formula	symmetry	case	method	result
ordered KCl0.5I0.5	P4/mmm	pressurized to 1 GPa	GGA-PBEsol	mean atomic volume 30.2 Å^3/atom
ordered In1.5Al1.5N2P	P3m1	pressurized to 9 GPa	r2SCAN meta-GGA	density of states N(E) averaged over approximately EF ± 0.4 eV 0.068 states/eV per atom
calcium magnesium rubidium fluoride CaMgRb2F6	Fm-3m	+1% axial strain in the [001] direction	PET-OMat-S (machine-learned potential)	mean atomic volume 16.1 Å^3/atom
intermetallic Cu5Co3	Im-3m	-	r2SCAN+rVV10	density of states N(E) averaged over approximately EF ± 0.2 eV 0.621 states/eV per atom; spin polarization around the Fermi energy -49.17 %; highest spin magnetic moment among all atomic sites 1.891 μ_B